rhombohedral NiSrH₆ (R3̄m, no. 166); DFT-PBEsol; ε(0) 14.4